Simulation summary

According to r²SCAN, SiPdGe (Pnma) has a ρ of 6.773 g/cc, a mean nearest-neighbour distance of 2.452 Å, a cell length a of 7.993 Å, a cell parameter along the b axis of 3.931 Å, a c lattice constant of 6.466 Å and an average Pd-site bond length (9 nearest neighbors) of 2.699 Å.
According to PBEsol, LaPt4ZnGa2 (R-3m) has a heat of formation of -0.77 eV per atom.
According to rev-vdW-DF2, SnTe2 (P63mc) (-3% uniaxial strain along [0001]) (remark: doubtful: it relaxed to a cell whose proportions differ from the given one's by over 8%) has a theoretical energy band gap of 0.00 eV.
At the r²SCAN level, Co3CuNi4 (Cm) (under biaxial strain of +1.5% in the (001) plane) shows an atomic volume of 10.9 Å³ per atom.
At the PBEsol level, IrCo3Al4 (P4/mmm) shows an atomic volume of 11.8 Å³ per atom.
At the r²SCAN level, VHfCN (R3m) (+1.5% strain along [1-100], no Poisson relaxation) shows a mean nearest-neighbour distance of 2.158 Å, a distance from vanadium to the closest atom in its first coordination shell of 2.111 Å and a first-shell V bond distance (max.) of 2.212 Å.
At the HSE12s level, NiAs-type ScTe (P63/mmc) shows a density of electronic states g(E) within roughly 0.2 eV on either side of the Fermi level of 0.501 states/eV per atom.
At the SG4 level, WTiMo2S8 (Imm2) shows a density of electronic states g(E) within roughly 0.4 eV on either side of the Fermi level of 0.291 states/eV per atom.
According to mBEEF, PbCdSn2TeSe3 (Pmmm) has a theoretical energy band gap of 0.00 eV.
According to PBEsol, ScIn3AlN5 (Imm2) (+3% biaxial strain in the (001) plane) has a ΔE vs. the undeformed cell of 9.402 meV per atom and a mean in-plane stress σ_∥ (positive = tensile) of 3.424 GPa.
At the HSE06 level, VNiAs (Pnma) (under uniaxial strain of +3% in the [100] direction) shows an atomic volume of 12.9 Å³ per atom.
At the r2SCAN+D3(BJ) level, SiH4 (I-43m) (-2.4% (111) biaxial strain, out-of-plane dimension fixed) shows a theoretical min. direct gap of 7.309 eV.
At the r²SCAN level, YScCTe (P63mc) shows a bulk modulus B of 98 GPa.
According to PBEsol, Ag4Zn2SnSiO8 (P1) (-2.4% biaxial strain in the (100) plane, other dimensions held) has a ΔE vs. the undeformed cell of 12.71 meV per atom and a mean in-plane stress σ_∥ (positive = tensile) of -6.150 GPa.
According to HSE06, Sr2ZrO2Se2 (I4/mmm) has an atomic volume of 20.5 Å³ per atom.
At the PET-OMat-S (machine-learned potential) level, Lu4PdPtAl2 (Pmm2) shows a heat of formation of -0.75 eV per atom.
According to TASK, wurtzite MgSe (-2.25% strain along [11-20], no Poisson relaxation) has a reciprocal of the direction-averaged inverse hole effective mass of 0.763 m_e.
According to DD-RSH-CAM, COTe (R3m) has a theoretical energy band gap of 5.09 eV.
According to r2SCAN+D3(BJ), C18H12N6NiS4 (P-1) (3 GPa) (remark: without LO-TO splitting) has a highest optical phonon frequency at Γ of 3391 cm-1.
At the HSE06 level, TiC (P-6m2) (remark: doubtful: it includes the strain energy of another functional's geometry) shows a heat of formation of -0.24 eV per atom. In the lab, TiC (B1, Fm-3m) shows a formation enthalpy of -43.9 kcal/mol (298 K).
According to HSE06, CrPSiO (Pmc21) (remark: not the ground state) has a largest atomic spin magnetic moment of 4.112 μB.
At the PET-OMat-S (machine-learned potential) level, In5N2P3 (Imm2) shows an atomic volume of 21.7 Å³ per atom.
According to r2SCAN+D3(BJ), H3Se2 (P1) (1 GPa) has an atomic volume of 15.5 Å³ per atom.
At the PBEsol level, AgZn5 (P4/mmm) (remark: without LO-TO splitting) shows a highest optical phonon frequency at Γ of 184 cm-1.
According to PET-OMat-S (machine-learned potential), tetragonal BaWO4 (under biaxial strain of -1.5% in the (001) plane) has an atomic volume of 17.4 Å³ per atom.
According to r²SCAN, FeGe2 (C2/m) has a density of electronic states g(E) within roughly 0.2 eV on either side of the Fermi level of 0.326 states/eV per atom, a spin polarization near E_F of -6.53 % and a largest atomic spin magnetic moment of 1.409 μB. In the lab, FeGe2 (I4/mcm) shows an ordered moment of 1 μB (for Fe, 4.2 K, approximate).
At the HSE06+D3 level, C24H18N6 (P-1) (0.5 GPa) shows a theoretical min. direct gap of 0.644 eV.
At the MACE-MPA-0 (machine-learned potential) level, ScVCr2O6 (R3) (remark: not the ground state) shows an atomic volume of 10.8 Å³ per atom.
According to rVV10, C4H5BrClN3 (P-1) (under biaxial strain of +3% in the (001) plane) (remark: doubtful) has an effective mass of electrons of 3.53 m_e.
According to r²SCAN, PbCd4S3Te2 (I4/mmm) has a theoretical energy band gap of 0.00 eV.
According to PET-MAD-S 1.6+D3(BJ) (machine-learned potential), Sr2ZnPBi (Cmc21) (4 GPa) has an atomic volume of 26.0 Å³ per atom.
At the r²SCAN level, Tl2CuCl2Br2 (I4/mmm) shows a theoretical energy band gap of 0.00 eV.